First-principles data

Task: estimate the GW (G0W0@LDA) result for NaSbO2 (P4mm) (+1% biaxial strain in the (110) plane).
Answer: calculated band gap 2.08 eV

Task: estimate the HSE06@PBE result for orthorhombic F2 Hf1 I2 (Cmmm, no. 65) (at 1.5 GPa).
Answer: calculated band gap 2.65 eV

Task: estimate the vdW-DF-cx result for rhombohedral As1 Sc1 Se2 Te1 (R3m, no. 160).
Answer: calculated band gap 0.56 eV

Q: What does GW (G0W0@PBE) give for Na2PtCl6 (Fm-3m)?
A: The calculated band gap is 3.76 eV.